1. amorphous InGaZnO4 of low density (5.53 g/cm³), O atom (bonded to 2 In and 1 Ga; 2.44 Å from the defect) at interstitial H (charge -1; as H on metal; nearest metals In at 1.8 Å, In at 2.0 Å, In at 3.3 Å, Zn at 3.4 Å and Ga at 3.4 Å): HSE06 on r2SCAN geometries (remark: such values missed their lab check; a learned potential made the glass; usually not the lowest form at this charge) quadrupole coupling C_Q of ¹⁷O 5.86 MHz